Simulation summary

NaLiMgTe2 (space group No. 8) by GGA-PBEsol => effective mass of electrons 0.18 m_0
Lu8O8H3F5 (space group No. 160) by r²SCAN => effective mass of electrons 1.66 m_0
Li2Ba2PSb (space group P-6m2) by r2SCAN+D4 => effective mass of electrons 0.40 m_0
Mg2ZnN2 (space group C2/m) by r2SCAN+D3(BJ)-ATM => effective mass of electrons 0.22 m_0